Calculations on hexagonal nickel antimonide with GGA-PBE yield a density of electronic states g(E) within roughly 0.2 eV on either side of the Fermi level of 0.610 states/eV per atom and an average electron speed at the Fermi level of 5.783 10⁵ m/s.
Calculations on orthorhombic Al1 Cu1 Ti2 in Pmmm with GGA-PBEsol yield a density of electronic states g(E) within roughly 0.2 eV on either side of the Fermi level of 0.924 states/eV per atom and an average electron speed at the Fermi level of 3.372 10⁵ m/s.